{"formula": "trigonal SrBiSbO6", "sg": "P312, #149", "case": "under an applied pressure of 10 GPa", "xc": "PBEsol", "harmonic mean of the directional hole effective masses [m₀]": 3.014}
{"formula": "cubic Ba2LaSbS6", "sg": "Fm-3m, #225", "xc": "PBE", "harmonic mean of the directional hole effective masses [m₀]": 0.635}
{"formula": "MoSSe", "case": "sheet, +1% biaxial strain in its plane", "xc": "GFN1-xTB (tight binding)", "harmonic mean of the directional hole effective masses [m₀]": 1.336, "E(ε) − E(0) [meV/atom]": 1.968, "average in-plane stress σ2D (+ tensile, − compressive) [N/m]": 0.970}
{"formula": "monoclinic Mg5Zn2O7", "sg": "C2/m, #12", "case": "(100)-plane biaxial strain: -1.5%", "xc": "PBE", "remark": "doubtful", "harmonic mean of the directional hole effective masses [m₀]": 1.090}
{"formula": "GaSe", "case": "sheet", "xc": "r2SCAN", "harmonic mean of the directional hole effective masses [m₀]": 2.754, "mean in-plane stiffness (2D Young's modulus) [N/m]": 77.24}
{"formula": "tetragonal Ca2CdSnF8", "sg": "P4mm, #99", "xc": "LDA", "harmonic mean of the directional hole effective masses [m₀]": 3.323}
{"formula": "monoclinic YNbO4 (yttrium niobate)", "sg": "P21/c, #14", "xc": "PBEsol", "harmonic mean of the directional hole effective masses [m₀]": 4.275}
{"formula": "cubic LaLuAl2O6", "sg": "Fm-3m, #225", "xc": "r2SCAN", "harmonic mean of the directional hole effective masses [m₀]": 0.796}
{"formula": "α-tin(II) sulfide", "xc": "LDA", "remark": "doubtful", "harmonic mean of the directional hole effective masses [m₀]": 0.115, "lab value": "hole mass 0.95 m_e (orthorhombic, density-of-states)"}
{"formula": "orthorhombic ordered W0.25Mo0.75Te2", "sg": "Imm2, #44", "case": "+2.4% uniaxial deformation along [010]", "xc": "LDA", "remark": "doubtful", "harmonic mean of the directional hole effective masses [m₀]": 0.718}
{"formula": "trigonal ordered Cd0.75Zn0.25Se", "sg": "P3m1, #156", "xc": "SCAN", "harmonic mean of the directional hole effective masses [m₀]": 0.270}
{"formula": "orthorhombic Al2TaNbO8", "sg": "Pnc2, #30", "case": "(100)-plane biaxial strain: +1.5%", "xc": "PBE", "harmonic mean of the directional hole effective masses [m₀]": 1.458}